Computed values

## titanium aluminum carbide 312 (space group P6_3/mmc)
r²SCAN+rVV10 results
shear modulus: 141 GPa
Young's modulus: 332 GPa
experimental value: shear modulus 124 GPa, Young's modulus 297 GPa

## CaSr4O5 (space group I4/m)
DFT-HSE06 results
calculated least direct gap: 4.98 eV
calculated band gap with spin-orbit coupling: 4.86 eV